Simulation summary

Calculations on fluorine incorporated in place of oxygen in the amorphous InGaZnO4 network (original O-site coordination: Ga, Zn and In at 1.89, 1.95 and 2.12 Å, respectively) with HISS (remark: a learned potential made the glass; not checked against measurements; one site in one model) yield a Fermi level, counted upwards from the conduction band minimum, at which the ion takes two electrons and parts into a neutral O vacancy and a distant ion (charge +1) of 0.54 eV.